Computed values

Within r2SCAN, a complex of H in an interstitial position and H in an interstitial position in rock-salt MgO (charge 0, atom: Mg with 2 H at 1.84 to 1.98 Å and 5 O at 2.00 to 2.19 Å, 1.8 Å from the defect) is found to have a ground-state q_Bader(Mg) of 1.66 e and a change in Mg Bader charge relative to the perfect crystal of -0.01 e.